Q: What does rev-vdW-DF2//r²SCAN+rVV10 give for the reaction 1/2 S2(g) → S(surface) on S-covered Al(110) at a coverage of 8.9 S atoms/nm², starting from the clean surface (lateral cell area of 0.90 nm²) (remark: r2SCAN+rVV10 missed its lab check; a rebuilt layer, which a real surface needn't reach)?
A: The integral reaction energy at this coverage, averaged from zero coverage is -2.59 eV and the avg. reaction energy, initial coverage 6.7 nm⁻², final coverage as stated is -2.48 eV.

Task: estimate the r²SCAN+rVV10 result for the reaction HBr(g) → HBr(surface, split or whole) on m-HfO2(-111), initially bare, θ(HBr) = 6.9 nm⁻² (lateral cell area of 1.31 nm²) (remark: not checked against measurements; a rebuilt layer, which a real surface needn't reach).
Answer: integral reaction energy at this coverage, averaged from zero coverage -1.47 eV and avg. reaction energy, initial coverage 5.3 nm⁻², final coverage as stated -0.64 eV

Q: What does r²SCAN+rVV10 give for the reaction HBr(g) → HBr(surface, split or whole) on (0001)-oriented α-quartz SiO2 taken from a bare surface of siloxane bridges to a loading of 0.7 adsorbed HBr per nm² (lateral cell area of 1.44 nm²) (remark: not checked against measurements; a rebuilt layer, which a real surface needn't reach)?
A: The integral reaction energy at this coverage, averaged from zero coverage is -0.77 eV.

Task: estimate the rev-vdW-DF2//r²SCAN+rVV10 result for the reaction HCl(g) → HCl(surface, split or whole) on initially bare AlN(10-10), after adsorbing 1.1 HCl per nm² (0.93 nm² cell) (remark: not checked against measurements).
Answer: integral reaction energy at this coverage, averaged from zero coverage -3.23 eV